{"formula": "the gas-phase reaction IrCp(C2Me2)(CO) → IrCp(C2Me2) + CO", "case": "C2Me2: 2-butyne", "xc": "a collision-limit estimate on PBE0-D3(BJ)", "remark": "not checked against measurements", "log10 of an upper bound on the high-pressure rate constant in s⁻¹ (200 °C)": 4.6, "log10 of an upper bound on the high-pressure rate constant in s⁻¹ (300 °C)": 6.9, "log10 of an upper bound on the high-pressure rate constant in s⁻¹ (400 °C)": 8.5}
{"formula": "gas-phase reaction W(tBu)Cl5 → WCl5 + tBu", "xc": "a collision-limit estimate on r²SCAN-D4//PBE0-D3(BJ)", "remark": "not checked against measurements; spin-orbit coupling is treated only roughly; at the collision or kT/h limit", "log10 of an upper bound on the high-pressure rate constant in s⁻¹ (200 °C)": 13.0}
{"formula": "gas-phase reaction MnCp(CO)2(py) → MnCp(CO)(py) + CO", "case": "py: pyridine", "xc": "a collision-limit estimate on PBE0-D3(BJ)", "remark": "not checked against measurements; a ground state's spin is unsure", "log10 of an upper bound on the high-pressure rate constant in s⁻¹ (200 °C)": 2.6, "log10 of an upper bound on the high-pressure rate constant in s⁻¹ (300 °C)": 5.5, "log10 of an upper bound on the high-pressure rate constant in s⁻¹ (400 °C)": 7.6}
{"formula": "gas-phase reaction Ag(OEt) → Ag + OEt", "xc": "a collision-limit estimate on PBE0-D3(BJ)", "remark": "not checked against measurements", "log10 of an upper bound on the high-pressure rate constant in s⁻¹ (200 °C)": -1.0, "log10 of an upper bound on the high-pressure rate constant in s⁻¹ (300 °C)": 2.0, "log10 of an upper bound on the high-pressure rate constant in s⁻¹ (400 °C)": 4.1}
{"formula": "gas-phase reaction W(CO)5(PH3) → W(CO)4(PH3) + CO", "xc": "a collision-limit estimate on CCSD(T)//PBE0-D3(BJ)", "remark": "not checked against measurements", "log10 of an upper bound on the high-pressure rate constant in s⁻¹ (200 °C)": -1.5, "log10 of an upper bound on the high-pressure rate constant in s⁻¹ (300 °C)": 2.1, "log10 of an upper bound on the high-pressure rate constant in s⁻¹ (400 °C)": 4.6}
{"formula": "gas-phase reaction WCl2(OH)4 → WCl(OH)4 + Cl", "xc": "a collision-limit estimate on ωB97M(2)//PBE0-D3(BJ)", "remark": "not checked against measurements", "log10 of an upper bound on the high-pressure rate constant in s⁻¹ (200 °C)": -11.8, "log10 of an upper bound on the high-pressure rate constant in s⁻¹ (300 °C)": -6.8, "log10 of an upper bound on the high-pressure rate constant in s⁻¹ (400 °C)": -3.3}
{"formula": "gas-phase reaction PCl2(OiPr) → PCl2 + OiPr", "xc": "a collision-limit estimate on ωB97M(2)//PBE0-D3(BJ)", "remark": "not checked against measurements", "log10 of an upper bound on the high-pressure rate constant in s⁻¹ (200 °C)": -22.1, "log10 of an upper bound on the high-pressure rate constant in s⁻¹ (300 °C)": -14.8, "log10 of an upper bound on the high-pressure rate constant in s⁻¹ (400 °C)": -9.6}
{"formula": "gas-phase reaction BaH2 → BaH + H", "xc": "a collision-limit estimate on r²SCAN-D4//PBE0-D3(BJ)", "remark": "not checked against measurements", "log10 of an upper bound on the high-pressure rate constant in s⁻¹ (200 °C)": -11.0, "log10 of an upper bound on the high-pressure rate constant in s⁻¹ (300 °C)": -6.4, "log10 of an upper bound on the high-pressure rate constant in s⁻¹ (400 °C)": -3.1}